Computed values

NiRe2O8 (C2/m, #12), (001) surface, O termination above Re
functional: r²SCAN+U+rVV10
outward relaxation of surface O atoms relative to the slab center: -0.05 Å